Computed values

Compound & Space group & Case & Functional & Density of electronic states g(E) within roughly 0.2 eV on either side of the Fermi level [states/eV per atom] \\
\hline
PdNiSi2 & Pmc21 & (010) surface, 11.7 Å film & DFT (PBEsol) & 0.456 \\
WC-type molybdenum phosphide & - & (112̄0) slab, 9.7 Å film & DFT (PBEsol) & 0.904 \\